DFT results

formula & space group & theory & result \\
\hline
NaLiFeCl5 & C2/c & r²SCAN+U+rVV10 shifted to the HSE06 gap & refractive index at 589 nm (at 20° from a) 1.84; refractive index at 589 nm (along b) 1.86; refractive index at 589 nm (at 42° from c) 1.91 \\
Ir1 O6 Y2 & P4$_2$/mnm & r²SCAN shifted to the HSE06 gap & refractive index at 589 nm (across c) 2.97; refractive index at 589 nm (along c) 2.80 \\